{"formula": "amorphous Fe61Co19B15W5", "xc": "DFT (r2SCAN)", "remark": "a learned potential made the glass", "harmonic phonon specific heat at 500 K [J g⁻¹ K⁻¹]": 0.423, "harmonic phonon specific heat at 600 K [J g⁻¹ K⁻¹]": 0.429}
{"formula": "amorphous Si35Mg8.8O11.2N45", "xc": "r2SCAN+rVV10", "remark": "a learned potential made the glass", "⟨Z*⟩ of Mg [e]": 2.11, "⟨Z*⟩ of N [e]": -2.40, "⟨Z*⟩ of O [e]": -2.03, "⟨Z*⟩ of Si [e]": 3.21}
{"formula": "amorphous lead zinc lanthanum tellurium oxide (Pb0.29Zn0.17La0.1Te0.44O1.49)", "xc": "r2SCAN with HSE06's shift", "remark": "a learned potential made the glass", "calculated Tauc optical gap [eV]": 3.387, "real part of the refractive index at 633 nm": 2.144}
{"formula": "amorphous IZO (In:Zn = 55:45)", "xc": "r2SCAN+rVV10", "remark": "a learned potential made the glass", "harmonic phonon specific heat at 500 K [J g⁻¹ K⁻¹]": 0.461, "harmonic phonon specific heat at 600 K [J g⁻¹ K⁻¹]": 0.473}